First-principles data

1. gallium vacancy near the interface of SiO2 with the two polar faces of Al0.25Ga0.75N, Al0.25Ga0.75N side of interface 2, the N-face (000-1) of Al0.25Ga0.75N facing SiO2, 1.2 Å in, 4 N neighbours: TASK (remark: one site in one model; one charge is only metastable; the defect moves or rebonds away from this site; includes a wider rearrangement of the stack; not converged with the cell's size; the same calculation in HSE06 missed its lab check) thermodynamic charge-state transition energy (+4/+3) from the valence band top of Al0.25Ga0.75N -0.01 eV
2. gallium vacancy near the interface of Si3N4 with the two polar faces of Al0.25Ga0.75N, IF 1, metal-face (0001) Al0.25Ga0.75N against Si3N4, depth 5.8 Å in Al0.25Ga0.75N, NN: 4 N: HISS (remark: one site in one model; a metastable level in HSE06; the defect moves or rebonds away from this site; the same calculation in HSE06 missed its lab check) thermodynamic charge-state transition energy (+3/0) from the valence band top of Al0.25Ga0.75N 1.51 eV
3. missing Al atom near the interface of an Al2O3 film on Al0.25Ga0.75N(0001), d = 3.4 Å from interface 1 into Al0.25Ga0.75N, (0001) Ga-face of Al0.25Ga0.75N abutting Al2O3, NN: 4 N: TASK (remark: one site in one model; the same calculation in HSE06 missed its lab check) thermodynamic charge-state transition energy (0/-1) from the valence band top of Al0.25Ga0.75N 0.86 eV, thermodynamic charge-state transition energy (-1/-2) from the valence band top of Al0.25Ga0.75N 1.34 eV, thermodynamic charge-state transition energy (-2/-3) from the valence band top of Al0.25Ga0.75N 2.00 eV